LAK on r²SCAN geometries gives an O atom (neighbours Zn at 1.86 Å (which has 3 O), In at 2.03 Å (4 O), In at 2.19 Å (6 O); 2.82 Å from the defect) at an O vacancy (charge +2; the missing O was bonded to 2 In and 1 Ga; nearest metals In at 2.4 Å, In at 2.5 Å, Ga at 2.9 Å, Ga at 3.0 Å and Zn at 3.1 Å) in amorphous InGaZnO4 of low density (5.53 g/cm³) (remark: such values missed their lab check; a learned potential made the glass) a ¹⁷O quadrupole coupling constant (C_Q) of 5.86 MHz and an asymmetry parameter of the nuclear quadrupole interaction of 0.49.